Simulation summary

| compound | case | functional | remark | result |
|---|---|---|---|---|
| hydrolytic Si–O cleavage facilitated by aqueous F⁻ in a SiF3-OSi(OH)3 cluster representing SiO2 | 3 added explicit waters, c(etchant) = 1 mol/L, along the associative path | ωB97M-V/SMD//B3LYP-D4 | this method missed its lab check | electronic complexation energy (reactant complex minus separated reactants) -72.1 kJ mol⁻¹; TS1 electronic energy relative to infinitely separated reactants (Si-O bond forming, 2 H transfers) -47.4 kJ mol⁻¹; ΔE_el(separated reactants → intermediate adduct) -101.8 kJ mol⁻¹; ΔE_el(separated reactants → product complex) -95.6 kJ mol⁻¹ |
| wet-chemical Ge-H bond oxidation by aqueous H2O2 in a Ge(SiH3)F2-H cluster representing SiGe | 3 additional explicit water molecules, 1 M etchant, stepwise oxidation | ωB97M-V/SMD//B3LYP-D4 | this method missed its lab check | electronic complexation energy (reactant complex minus separated reactants) -35.8 kJ mol⁻¹; E_elec rel. to isolated reactants (TS1, Ge-O formation/H transfer) -5.9 kJ mol⁻¹; ΔE_el(separated reactants → intermediate adduct) -11.8 kJ mol⁻¹; ΔE_el(separated reactants → product complex) -426.9 kJ mol⁻¹ |
| reaction in water in which H2O2 oxidizes the Si–H bond of Si(SiH3)(OH)2–H (a molecular model of silicon) | 3 additional explicit water molecules, 1 M etchant, stepwise oxidation | ωB97M-V/SMD//B3LYP-D4 | this method missed its lab check | electronic complexation energy (reactant complex minus separated reactants) -42.3 kJ mol⁻¹; E_elec rel. to isolated reactants (TS1, Si-O formation/H transfer) 12.6 kJ mol⁻¹; ΔE_el(separated reactants → intermediate adduct) 11.4 kJ mol⁻¹; electronic energy of the second transition state relative to the separated reactants (H-O forms, Si-H breaks, O-O breaks and H transfer) 62.0 kJ/mol; ΔE_el(separated reactants → product complex) -497.7 kJ mol⁻¹ |
| wet-chemical oxidation of the germanium–silicon bond in GeHF2–SiH3 (SiGe cluster model) by aqueous peracetic acid | 3 additional explicit water molecules, 1 M etchant, stepwise oxidation | ωB97M-V/SMD//B3LYP-D4 | this method missed its lab check | electronic complexation energy (reactant complex minus separated reactants) -32.4 kJ mol⁻¹; E_elec rel. to isolated reactants (TS1, Si-O formation/H transfer) 10.4 kJ mol⁻¹; electronic energy of the intermediate relative to the separated reactants (with the bond whole) 8.3 kJ/mol; electronic energy of the second transition state relative to the separated reactants (2 Ge-O bonds form, Ge-Si breaks, O-O breaks and 2 H transfers) 21.4 kJ/mol; ΔE_el(separated reactants → product complex) -502.5 kJ mol⁻¹ |